| crystal | space group | case | theory | remark | result |
|---|---|---|---|---|---|
| CrHf2Pd | Fm-3m | - | HSE06 | doubtful | average electron speed at the Fermi level 3.542 10⁵ m/s |
| LiCu3 | Pm-3m | in the AuCu3 lattice | r²SCAN | doubtful | average electron speed at the Fermi level 8.256 10⁵ m/s |
| anti-CdI2-type Ta2C | - | -1.5% isotropic strain within the (10-10) plane | LDA | doubtful | average electron speed at the Fermi level 3.905 10⁵ m/s |
| BaNi2Si | R3m | - | PBEsol | doubtful | average electron speed at the Fermi level 3.351 10⁵ m/s |
| Ti3Sn | Pm-3m | -2.4% isotropic strain within the (110) plane | PBEsol | doubtful | average electron speed at the Fermi level 1.955 10⁵ m/s |
| MgAg2Zn | P4/mmm | in the MgAg2Sn lattice | HSE06 | doubtful | average electron speed at the Fermi level 13.83 10⁵ m/s |
| B2 MnPd | Pm-3m | - | r²SCAN | not the ground state; doubtful | average electron speed at the Fermi level 5.421 10⁵ m/s |
| PdCu | Pmmn | in the PdAg lattice | PBEsol | - | average electron speed at the Fermi level 3.454 10⁵ m/s; shear modulus (VRH average) 26.51 GPa; Young's modulus E in the Hill approximation 69.89 GPa; ν (Hill average) 0.318; longitudinal acoustic velocity (polycrystalline average) 3.304 km/s; polycrystalline transverse sound velocity 1.707 km/s |